DFT results

Calculations on C40 VSi2 (space group P6422) with a calculation of the electrons' pair interaction (RPA screening on LDA's bands) yield a dimensionless screened Coulomb repulsion μ of 0.47.